DFT results

We ran PBEsol on ZrPb2O2Se2 (I4/mmm) and found that its E_form is -1.59 eV/atom.
We ran r²SCAN+rVV10 on YTiNi (Pnma) and found that its E_form is -0.25 eV/atom.
We ran HSE06 on NiCuCo4Ru6 (P3m1) (remark: doubtful: it includes the strain energy of another functional's geometry) and found that its E_form is 0.04 eV/atom.
We ran r2SCAN on ZnCo3Ti2 (P-3m1) and found that its E_form is -0.30 eV/atom.
When Al8Sb7As (Fmm2) is calculated with PET-OMAD-S+D3(BJ) (machine-learned potential), the E_form is -0.07 eV/atom.
When TaSi5CGe5 (P3m1) is calculated with HSE06 (remark: doubtful: it includes the strain energy of another functional's geometry), the E_form is 0.44 eV/atom.
We ran SevenNet-l3i5 (machine-learned potential) on ZrSc2Cd (P4/mmm) and found that its E_form is -0.13 eV/atom.
When distrontium stannate (Sr2SnO4) (Fddd) is calculated with LDA (remark: doubtful: it includes the strain energy of another functional's geometry), the E_form is -2.66 eV/atom.
When V2Ni2Au (P4/mbm) is calculated with r2SCAN (remark: doubtful: it includes the strain energy of another functional's geometry), the E_form is -0.08 eV/atom.
We ran WC on AuMgBa6 (I4/mmm) (remark: doubtful: it includes the strain energy of another functional's geometry) and found that its E_form is -0.14 eV/atom.
When ordered InAs0.375Sb0.625 (C222) is calculated with SevenNet-l3i5 (machine-learned potential), the E_form is 0.01 eV/atom.
We ran TM on Pt2FeCr (C2/m) (remark: doubtful: it includes the strain energy of another functional's geometry) and found that its E_form is -0.13 eV/atom.
When Cu2Ni2Al5Si3 (Fmm2) is calculated with PET-OMat-S (machine-learned potential), the E_form is -0.31 eV/atom.
When NbHf3C2N2 (R-3m) is calculated with r2SCAN, the E_form is -1.51 eV/atom.
We ran HSE06 on Al2CaPo4 (I422) (remark: doubtful: it includes the strain energy of another functional's geometry) and found that its E_form is -0.68 eV/atom.
When Ta6TiRu (I4/mmm) is calculated with RPA@r²SCAN, the E_form is -0.11 eV/atom.
We ran PET-OMat-S (machine-learned potential) on In2Al5P3As4 (R3m) and found that its E_form is -0.42 eV/atom.
When CuFe2Zr2 (C2/c) is calculated with r2SCAN, the E_form is 0.14 eV/atom.
We ran mBEEF on Zn2Ni3Pt3 (Pmmm) (remark: doubtful: it includes the strain energy of another functional's geometry) and found that its E_form is -0.31 eV/atom.
When SnBi2TeSe4 (P1) is calculated with OFR2 (remark: doubtful: it includes the strain energy of another functional's geometry), the E_form is -0.20 eV/atom.
We ran PBEsol on AlLuZnSe4 (I-4) and found that its E_form is -0.98 eV/atom.
When Ru2LaSrGe2 (P4mm) is calculated with LDA, the E_form is -0.59 eV/atom.
When Al4MgSr (P6/mmm) is calculated with rSCAN (remark: doubtful: it includes the strain energy of another functional's geometry), the E_form is -0.18 eV/atom.
When SnCs2Cl3Br (I4mm) is calculated with HSE06 (remark: doubtful: it includes the strain energy of another functional's geometry), the E_form is -1.63 eV/atom.
We ran TM on Ca2Cs2H2Cl3F (Cmme) (remark: doubtful: it includes the strain energy of another functional's geometry) and found that its E_form is -1.95 eV/atom.
We ran r2SCAN on GaNi6Ta (P4/mmm) and found that its E_form is -0.34 eV/atom.
When manganese disilicide (MnSi2) (P4/mmm) is calculated with RPA@PBEsol (remark: doubtful: it includes the strain energy of another functional's geometry), the E_form is 0.03 eV/atom.
We ran r2SCAN on Hg2MgS3 (P-3m1) (remark: doubtful) and found that its E_form is -0.54 eV/atom.
We ran r2SCAN on ZrGe2 (P6222) and found that its E_form is -0.52 eV/atom.
When Rh2YMgSi2 (P-3m1) is calculated with r²SCAN+SOC, the E_form is -0.92 eV/atom.
When PtZn8 (I4/mmm) is calculated with HSE06, the E_form is -0.18 eV/atom.
We ran SOGGA on TiZrHfN2 (Cm) and found that its E_form is -1.67 eV/atom.